Ir$_{2}$In$_{2}$B (space group Immm), at 4.5 GPa
functional: DFT-LDA
calculated band-gap energy: 0.00 eV

Ga$_{2}$Al$_{2}$PSb$_{3}$ (space group R3m)
functional: DFT (PBEsol)
V/N: 26.7 Å^3/atom

Au2AgAl (space group Cmmm)
functional: PET-OMAD-S (machine-learned potential)
K$_{0}$: 132 GPa

In3PAs2 (space group I4/mmm)
functional: DFT (r2SCAN)
V/N: 22.3 Å^3/atom

SrCd2SnSi (space group I4mm)
functional: hybrid DFT (HSE06)
formation energy from the elements: -0.26 eV per atom

MgSc$_{2}$InN (space group P4/mmm)
functional: DFT (PBEsol)
formation energy from the elements: -1.00 eV per atom

ordered InAs$_{0.5}$Sb$_{0.5}$ (space group P$\bar{4}$m2)
functional: DFT (PBEsol)
elastic stiffness constant C$_{44}$: 29.54 GPa
Poisson's ratio (Voigt–Reuss–Hill average): 0.297
empirically estimated Vickers hardness: 3.413 GPa
polycrystalline P-wave velocity: 3.727 km s⁻¹
transverse wave speed c$_{T}$ in a polycrystalline solid: 2.002 km s⁻¹
Debye temperature derived from elastic moduli: 211.0 K

ZnY2O4 (space group Cmcm)
functional: vdW-DF-cx
V/N: 13.1 Å^3/atom

KRbMg$_{2}$Bi$_{2}$ (space group P4mm)
functional: AM05
formation energy from the elements: -0.46 eV per atom

VFeSb (space group P6$_{3}$/mmc), -1.5% uniaxial strain along [1-100]
functional: MS-PBEl
calculated band-gap energy: 0.00 eV

CsAgCdO$_{2}$ (space group C2/m)
functional: hybrid DFT (HSE06)
average of the 4 shortest interatomic distances from the Ag site: 2.626 Å

Sr$_{2}$In$_{2}$Si$_{2}$PN$_{5}$ (space group P1)
functional: r2SCAN+SOC
formation energy from the elements: -0.78 eV per atom

Zr3AuZn2 (space group P4/mmm)
functional: DFT (PBEsol)
formation energy from the elements: -0.36 eV per atom

Zr$_{2}$VCr (space group R$\bar{3}$m)
functional: hybrid DFT (HSE06)
remark: doubtful
highest Gamma-point phonon wavenumber of the calculated cell: 211.4 1/cm

FeRu$_{3}$Al$_{4}$ (space group P4/mmm), on the lattice of FeNi3Al4
functional: DFT (PBEsol)
net magnetization: 0.07 Bohr magnetons per atom

Ca$_{2}$PtH$_{4}$ (space group I4/mmm)
functional: DFT (PBEsol)
K$_{0}$: 59 GPa